First-principles data

We ran r2SCAN+rVV10 on a single Ag adatom on free-standing pristine monolayer 1H-WSe2 under 6% biaxial tensile strain (at the transition state for passing through) and found that its distance from the sheet's mid-plane is 2.24 Å, its Bader charge of Ag is 0.27 e, its Hirshfeld-partitioned spin magnetization on Ag is 0.01 μB, its total magnetic moment is 1 μB, its nearest-neighbour Ag–Se distance is 2.45 Å and its nearest-neighbour Ag–W distance is 2.75 Å. We ran r2SCAN+rVV10 on one Al atom on defect-free freestanding single-layer 1T-PtSe2 (where it lands) (remark: this method missed its lab check) and found that its distance from the sheet's mid-plane is 2.78 Å. When CuCl(OH) → CuCl + OH (gas phase) is calculated with PBE0-D3(BJ)//ωB97X-D3(BJ) (remark: not checked against measurements; the double hybrid and the other functionals disagree), the bond dissociation energy D_0 is 2.59 eV. When the reaction Si(OH)(OtBu)3 → C12H27O4Si* + H* (by O-H scission; Si(OH)(OtBu)3 = tris(tert-butoxy)(hydroxy)silane) on bare ruthenium(0001) (1.01 nm² cell, gas at 10 Pa) is calculated with transition-state theory on r2SCAN+rVV10 (remark: this method missed its lab check on sticking probabilities; crowded by its periodic images; with estimated vibrations), the k_B T² d ln k/dT for the reaction from the adsorbed state at 250 °C is 0.25 eV, the log10 of the prefactor of the reaction from the adsorbed state in s⁻¹ at 250 °C is 12.1, the log10(k/s⁻¹) from the adsorbed state at 250 °C is 9.7, the log10(k_−1/s⁻¹) for the reverse step at 250 °C is 0.4 and the log10 of the probability of reaction per gas-surface collision at 250 °C is 0.0.